Calculations on RhScAs (P$\bar{6}$2m, #189) with MACE-MPA-0 (machine-learned potential) yield a B$_{0}$ of 150 GPa.

Calculations on CdSbI (P21/m) with r²SCAN+D3(BJ) yield a CBM effective mass of 0.17 m0.

With BEEF-vdW, we obtain for Ca on the Ba site (CaBa) in Nb$_{4}$Ba$_{3}$O$_{12}$ (Im$\bar{3}$m, #229) (1 out of 6) (remark: doubtful) a D(E) averaged from about 0.4 eV below to about 0.4 eV above E$_{F}$ of 0.184 states/eV per atom.

With MACE-MPA-0 (machine-learned potential), we obtain for Ni$_{2}$As(111) surface (Fm$\bar{3}$m, #225) (15.6 Å thin film) a surface energy σ of 0.91 J/m².

With SOGGA11, we obtain for Nb substituting for Sc in L12 ScIr3 (Pm-3m) (1 in 8) a D(E) averaged from about 0.4 eV below to about 0.4 eV above E$_{F}$ of 0.880 states/eV per atom.

Calculations on InTi$_{3}$ (Fm$\bar{3}$m, #225) with HISS yield a D(E) averaged from about 0.2 eV below to about 0.2 eV above E$_{F}$ of 0.429 states/eV per atom, an electron spin polarization in an energy window around E$_{F}$ of 5.14 % and a max. atomic spin moment m$_{s}$ of 1.854 μB.

Calculations on InGa5Sb3Bi3 (Pmm2) with r2SCAN yield a mass per unit volume of 6.401 g/cm3, an average nearest-neighbour interatomic distance of 2.701 angstrom, an a of 4.465 angstrom, a b-axis lattice constant of 13.42 angstrom, a lattice parameter c of 6.301 angstrom and an average distance between Bi and its 4 nearest neighbours of 2.746 angstrom.

With HSE06, we obtain for ordered Ba$_{0.75}$Sr$_{0.25}$(11$\bar{2}$0) surface (P$\bar{6}$m2, #187) (6.4 Å thin film) an electron work function of 2.36 eV.

With PBEsol, we obtain for Ag$_{5}$In$_{3}$ (Amm2, #38) a formation energy from the elements of -0.05 eV atom⁻¹.

Calculations on Mo$_{8}$Ta(110) surface (I4/mmm, #139) (20.0 Å thin film) with PBEsol yield a surface energy σ of 3.16 J/m².

With r2SCAN, we obtain for Tl2ZrCl4Br2 (C2/m) a formation energy from the elements of -1.69 eV atom⁻¹.

Calculations on Si on the Ge site (SiGe) in ZnPdYGe$_{2}$ (I$\bar{4}$m2, #119) (1 out of 10) with rev-vdW-DF2 yield a D(E) averaged from about 0.4 eV below to about 0.4 eV above E$_{F}$ of 0.226 states/eV per atom.

With rSCAN, we obtain for cubic double perovskite TaScBa$_{2}$O$_{6}$ a V/N of 14.0 Å^3/atom.

Calculations on SrEuAu2Zn4Ge2 (Amm2) with PBEsol+SOC yield a D(E) averaged from about 0.4 eV below to about 0.4 eV above E$_{F}$ of 0.741 states/eV per atom, a max. atomic spin moment m$_{s}$ of 6.448 μB, a largest single-atom μ$_{orb}$ (magnitude) of 0.468 μB and an enthalpy of mixing ΔH$_{mix}$ from the I4mm end members EuAuZn$_{2}$Ge and SrAuZn$_{2}$Ge of 1.207 meV per atom.

With PBEsol, we obtain for CuLiNaF$_{6}$ (P312, #149) a V/N of 12.1 Å^3/atom.

Calculations on HfAg$_{2}$BaSe$_{4}$(100) surface (I222, #23) (10.0 Å thin film) with r2SCAN yield a theoretical E$_{gap}$ of 1.03 eV.